- TiSiO4 in C2: optB88-vdW hole eff. mass (directional harmonic avg.) 2.204 mₑ
- Zn5S3Se2 in R3m, P = 1 GPa: DFT-PBE hole eff. mass (directional harmonic avg.) 0.346 mₑ